Computed values

Within PBE0-D3(BJ), the gas-phase reaction Ti(GeH3)(NMe2)3 → Ti(NMe2)3 + GeH3 is found to have a Ti-Ge distance to the leaving ligand in the reactant of 2.624 Å, a total Wiberg-Mayer bond order to the leaving ligand of 0.75, a relaxed force constant of the bond that breaks of 103 N/m, a Bader charge on the leaving ligand in the reactant of -0.51 e and an electronic dissociation energy to unrelaxed fragments of 275 kJ/mol.